First-principles data

Q: What does transition-state theory on HSE06-D3(BJ)//r2SCAN+rVV10 with a CCSD(T) cluster correction give for the reaction O-BEt2* + NH3 → O-BEt(NH2)* + C2H6 (co-reactant's ligand exchange; following O-H* + BEt3 → O-BEt2* + C2H6; the grafted B is bonded to one O of the surface) on α-cristobalite SiO2(101) with 4.9 single silanols per nm² (1.63 nm² cell) (remark: r2SCAN+rVV10 missed its lab check on barriers)?
A: The log10 of the first-order rate constant in s⁻¹ for barrier crossing from the adsorbed state at 300 °C is -2.7 and the log10 of the first-order rate constant in s⁻¹ for barrier crossing from the adsorbed state at 400 °C is -0.5.